Calculated properties

Q: What does r²SCAN+rVV10 give for an O atom (in H2O; bonded to 2 H, and to Al of the surface; donating 2 H bonds to O) of reacted OH (turned into H2O (with H from the slab, on Al)) on amorphous Al2O3 with a surface OH density of 7.2 nm⁻² (coverage 0.90 per nm²) (remark: one small patch, and a learned potential made the glass; the surface is metastable, as it has a lower form; other products may be lower)?
A: The shortest O-H bond distance is 0.97 Å, the max. O-H bond distance is 0.99 Å, the O–Al(surf) bond length is 2.12 Å, the H···O length of the shortest donated hydrogen bond is 1.71 Å and the z − z(top heavy atom of the adsorbate-free surface) is -1.6 Å.

Task: estimate the LAK on r²SCAN geometries result for a Ga atom (bonded to 5 O; 3.50 Å from the defect) at an O vacancy (charge 0; the missing O was bonded to 1 Ga and 3 Zn; nearest metals Zn at 1.6 Å, Zn at 1.6 Å, Zn at 1.9 Å, Ga at 2.2 Å and Ga at 3.2 Å) in amorphous Ga-Zn oxide (Ga:Zn = 1:1) (remark: such values missed their lab check; a learned potential made the glass).
Answer: gallium-71 quadrupolar coupling C_Q -8.9 MHz